Calculated properties

Crystal & Case & Functional & Remark & (-1/-2) charge transition level above the VBM of 4H-SiC [eV] \\
\hline
B_C at a C dangling-bond site backed by three Si atoms near the SiO₂/4H-SiC{0001} interface & C-face (0001̄) 4H-SiC under study at interface 2 with SiO₂, defect depth 0.9 Å in the 4H-SiC & HISS & one site in one model; one charge is only metastable; the same calculation in HSE06 missed its lab check & 4.39 \\